First-principles data

- 4H-CSi, As_Si-F_C, in its lowest form at each charge: HSE06 hybrid DFT (remark: it may have changed its form; not checked against measurements) ΔE_form (-2% biaxial strain, (001) plane, q = +1, E_F at VBM) 452 meV
- gas-phase dissociative electron attachment e⁻ + Co(MeCp)H → CoH⁻ + MeCp: r2SCAN-D4//ωB97X-D3(BJ) (remark: not checked against measurements; a ground state's spin is unsure) E_th (thermochemical, 0 K) 2.43 eV
- aqueous conversion of [Ce(C5H7O2)(H2O)7]²⁺ (tricapped trigonal prismatic, doublet, ligand bound by 2 carbonyl O) to [Ce(C5H7O2)(H2O)8]²⁺ (bicapped square antiprismatic, doublet, ligand bound by 2 carbonyl O), balanced by liquid water; ligand, in any protonation state: acetylacetonate: r2SCAN-D4/SMD//B3LYP-D4 with no outer waters (remark: not checked against measurements; Ce's f orbital was held fixed, which can move it by several kJ/mol) standard free energy change ΔG° at 25 °C 27.5 kJ mol⁻¹
- aqueous conversion of [In(H2PO4)(H2O)5]²⁺ (octahedral, singlet, ligand bound by 1 phosphoryl O, protonated at phosphoryl O ×2) to [In(H2PO4)(H2O)6]²⁺ (capped trigonal prismatic, singlet, ligand bound by 1 phosphoryl O, protonated at phosphoryl O ×2), balanced by liquid water; ligand, in any protonation state: phosphate: ωB97M-V/SMD//B3LYP-D4 with 12 explicit outer waters and a learned potential's vibrations (remark: not checked against measurements; unsure by about 10 kJ/mol) standard free energy change ΔG° at 25 °C 20.0 kJ mol⁻¹